crystal  symmetry  system  theory  remark  result  observed
tetragonal LaYO₂Te  I4mm, tetragonal  -  DFT-HSE06  -  a 4.011 Å; cell parameter along the c axis 12.84 Å; calculated density 6.228 g/cc; average distance from each atom to its closest neighbor 2.524 Å; average distance between Y and its 4 nearest neighbours 2.251 Å  -
Ga2Te5  I4/m  Nb substituting for Te (3-fold site), 1 in 20  DFT-HSE06  -  a 8.062 Å; cell parameter along the c axis 6.735 Å; average distance from the dopant site to its 2 nearest neighbors 2.696 Å; relative change in volume per atom -4.264 %  -
scheelite-type SrCrO₄  -  -  DFT-HSE06  -  a 5.195 Å; cell parameter along the c axis 12.39 Å  -
monoclinic Au-In-Bi compound AuInBi  C2/m, monoclinic  point defect As_Bi, sublattice concentration 1/8  DFT-r2SCAN  -  a 7.887 Å; cell parameter along the b axis 4.551 Å; cell parameter along the c axis 9.088 Å; average distance from the dopant site to its 3 nearest neighbors 2.742 Å; relative change in volume per atom -1.691 %  -
monoclinic Mg-Hf-Au compound Mg₅HfAu₆  C2/m, monoclinic  -  DFT-r2SCAN  -  a 14.75 Å; cell parameter along the b axis 6.601 Å; cell parameter along the c axis 4.669 Å; calculated density 11.40 g/cc; average distance from each atom to its closest neighbor 2.838 Å; lattice angle β of the conventional cell 108.3 °  -
trigonal Zr₃Fe₃NiGe₂ (zirconium iron nickel germanide)  P31m, trigonal  point defect Al_Ge, sublattice concentration 1/6  DFT-r2SCAN  -  a 6.753 Å; cell parameter along the c axis 3.665 Å; average distance from the dopant site to its 9 nearest neighbors 2.727 Å; relative change in volume per atom 0.420 %  -
tetragonal Zr-Pd-Cu compound Zr₂Pd₉Cu  P4/mmm, tetragonal  point defect Ti_Zr, sublattice concentration 1/4  DFT-r2SCAN  -  a 3.957 Å; cell parameter along the c axis 11.67 Å; average distance from the dopant site to its 12 nearest neighbors 2.769 Å; relative change in volume per atom -1.334 %  -
TaGe2  P6222  -  DFT-r2SCAN  -  a 4.967 Å; cell parameter along the c axis 6.751 Å  a = 4.943 Å (CrSi2 type)
tetragonal Ba-Ca-Mg compound BaCaMg  I4mm, tetragonal  -  DFT-r2SCAN  -  a 4.183 Å; cell parameter along the c axis 14.50 Å  -
cubic Sc-Co-Pd-Al compound ScCoPdAl  F4̄3m, cubic  -  DFT-PBEsol  -  a 6.121 Å; calculated density 6.874 g/cc; average distance from each atom to its closest neighbor 2.650 Å; minimum interatomic distance 2.650 Å  -
orthorhombic Sr₃Rh₈B₆ (strontium rhodium boride)  Fmmm, orthorhombic  point defect Ga_B (5-fold site), sublattice concentration 1/12  DFT-r2SCAN  -  a 5.618 Å; cell parameter along the b axis 9.978 Å; cell parameter along the c axis 17.38 Å; average distance from the dopant site to its 5 nearest neighbors 2.405 Å; relative change in volume per atom 2.549 %  -
rhombohedral LuOF  R3̄m, rhombohedral  -  DFT-HSE06  -  a 3.734 Å; cell parameter along the c axis 18.68 Å; calculated density 9.274 g/cc; average distance from each atom to its closest neighbor 2.281 Å; average distance between F and its 10 nearest neighbours 2.528 Å  a = 3.718, c = 18.52 Å (rhombohedral, hexagonal axes)
Ga₂NP  -  (110) slab, thickness ≈ 9 Å, indices referred to the ordered cell  DFT-PBEsol  -  a 5.745 Å; cell parameter along the b axis 7.019 Å; average distance from each atom to its closest neighbor 2.004 Å; vertical distance between the top and bottom atoms 7.917 Å  -
Ti2TaBi  -  (110) film, about 12 Å thick  DFT-PBEsol  -  a 4.909 Å; cell parameter along the b axis 6.093 Å; average distance from each atom to its closest neighbor 2.777 Å; vertical distance between the top and bottom atoms 10.71 Å  -
MoSeTe  Imm2  -  r²SCAN+rVV10  -  a 3.422 Å; cell parameter along the b axis 27.59 Å; cell parameter along the c axis 5.908 Å; calculated density 7.205 g/cc; average distance from each atom to its closest neighbor 2.591 Å; mean interlayer distance 6.897 Å  -
ordered HfS₀.₅Se₁.₅  -  atomically thin sheet  DFT-r2SCAN  -  a 3.742 Å; cell parameter along the b axis 6.479 Å; vertical distance between the top and bottom atoms 3.147 Å  -
tetragonal CuIn₃As₂Se₂  P4̄m2, tetragonal  -  DFT-r2SCAN  -  a 4.247 Å; cell parameter along the c axis 11.78 Å  -
HfZr3O8  Cm  -  DFT-r2SCAN  -  a 11.39 Å; cell parameter along the b axis 4.008 Å; cell parameter along the c axis 8.017 Å  -
rhombohedral In₃Te (indium telluride)  R3̄m, rhombohedral  -  DFT-r2SCAN  -  a 4.181 Å; cell parameter along the c axis 23.39 Å; calculated density 6.639 g/cc; average distance from each atom to its closest neighbor 3.097 Å; minimum interatomic distance 3.091 Å  -
Ir4NiCuGa2  P4/mmm  -  DFT-PBEsol  -  a 4.199 Å; cell parameter along the c axis 5.948 Å  -
BiTaO4  P-1  Sr substituting for Ta (site 1 of 2), 1 in 4  DFT-HSE06  -  a 5.384 Å; cell parameter along the b axis 8.206 Å; cell parameter along the c axis 7.686 Å; average distance from the dopant site to its 6 nearest neighbors 2.439 Å; relative change in volume per atom 2.242 %  -
monoclinic MgAu₂F₈ (magnesium gold fluoride)  P2₁/c, monoclinic  -  DFT-r2SCAN  -  a 5.494 Å; cell parameter along the b axis 5.543 Å; cell parameter along the c axis 10.70 Å  -
cubic Rh-Co-Zn-Sn compound RhCoZnSn  F4̄3m, cubic  point defect Mn_Co, 12.5% Mn-doped  DFT-PBEsol  doubtful  a 6.087 Å; average distance from the dopant site to its 8 nearest neighbors 2.683 Å; relative change in volume per atom 1.103 %  -
orthorhombic Zn₂SnSiN₄  Pmn2₁, orthorhombic  point defect Ga_Si, sublattice concentration 1/4  DFT-r2SCAN  -  a 6.366 Å; cell parameter along the b axis 5.661 Å; cell parameter along the c axis 5.293 Å; average distance from the dopant site to its 4 nearest neighbors 1.924 Å; relative change in volume per atom 1.668 %  -